Computed values

rMS-RPBEl gives V substituting for Au in A15 Ta3Au (Pm-3n) (1 in 8) a density of states N(E) averaged over approximately EF ± 0.4 eV of 1.002 states/eV per atom.

PBEsol predicts that V3Ru2Fe2 (R-3m, No. 166) has a net spin moment of 0.27 Bohr magnetons per atom.